formula; functional; remark; result
YAu on GaN(0001); DFT-r2SCAN; -; interface energy 1.00 J/m2
crystalline Nb₃ZrN₄ in contact with a-Al₂O₃; r2SCAN with HSE06 band edges; "a learned potential made the glass; doubtful"; φ_Bp 3.181 eV
Im-3m Fe(110) on Pm-3m K3AuO(110); r2SCAN+rVV10; -; "shortest distance across the interface 3.08 Å; interface dipole potential 2.85 eV"
I-4 Cu2ZnSnS4(100) on P-31m SrSb2O6(10-12); r2SCAN+rVV10; -; "work of interfacial separation 0.80 J/m2; shortest distance across the interface 2.04 Å; interface dipole potential -0.35 eV"